Computed values

r2SCAN+rVV10 gives a-Si0.61B0.39O1.8 (remark: a learned potential made the glass) a mean Born effective charge of boron of 2.27 e, a mean Born effective charge of oxygen of -1.59 e and a mean Born effective charge of silicon of 3.25 e.
r2SCAN+rVV10 predicts that amorphous In69Sn21Zn10 oxide (remark: a learned potential made the glass; this method failed its lab check; its conductivities tend to be low) has an Allen–Feldman κ at 100 K of 0.444 W m-1 K-1, an Allen–Feldman κ at 150 K of 0.581 W m-1 K-1, an Allen–Feldman κ at 200 K of 0.675 W m-1 K-1, an Allen–Feldman κ at 250 K of 0.740 W m-1 K-1, an Allen–Feldman κ at 400 K of 0.838 W m-1 K-1 and an Allen–Feldman κ at 500 K of 0.867 W m-1 K-1.
r2SCAN predicts that O_i in amorphous niobium-oxygen (28.6 at.% Nb and 71.4 at.% O) (avg. over sites) (remark: the same calculation in HSE06 failed its lab check; a learned potential made the glass) has a (0/+1) defect level above the top of the valence band of 0.90 eV, a (-1/0) defect level above the top of the valence band of 1.65 eV, a (-2/-1) defect level above the top of the valence band of 0.70 eV and a (-2/0) defect level above the top of the valence band of 1.17 eV.
r2SCAN+rVV10 predicts that a-Ta0.79La0.14Al0.07Ox (remark: a learned potential made the glass; this method failed its lab check; its conductivities tend to be low) has an Allen–Feldman κ at 600 K of 0.741 W m-1 K-1.
r2SCAN+rVV10 predicts that a-Se0.63Ge0.25Te0.12 (remark: a learned potential made the glass) has a mass density (ρ) of 4.37 g/cm³.
r2SCAN with HSE06's shift predicts that amorphous Sb34Ge18Se25Te23 (remark: a learned potential made the glass) has a n(1550 nm) of 4.559.
r2SCAN+rVV10 gives a-Sn0.47In0.44W0.09O1.87 (remark: a learned potential made the glass) a phonon heat capacity C_v(100 K) in the harmonic approximation of 0.157 J g⁻¹ K⁻¹, a phonon heat capacity C_v(150 K) in the harmonic approximation of 0.229 J g⁻¹ K⁻¹, a phonon heat capacity C_v(200 K) in the harmonic approximation of 0.285 J g⁻¹ K⁻¹, a phonon heat capacity C_v(250 K) in the harmonic approximation of 0.327 J g⁻¹ K⁻¹, a phonon heat capacity C_v(300 K) in the harmonic approximation of 0.358 J g⁻¹ K⁻¹ and a phonon heat capacity C_v(400 K) in the harmonic approximation of 0.397 J g⁻¹ K⁻¹.
r2SCAN+rVV10 gives a-Si0.69P0.17Ca0.14O1.95 (remark: a learned potential made the glass) a k_min(300 K) in the Cahill-Pohl model of 1.0 W m-1 K-1, a Cahill-Pohl minimum thermal conductivity at high temperature of 1.2 W m-1 K-1, a longitudinal wave velocity of 5.51 km/s and a shear wave speed of 3.29 km/s.